Calculated properties

When GaAl$_4$As$_5$ (I$\bar{4}$m2) is calculated with DFT (PBEsol), the volume per atom is 23 Å3/atom.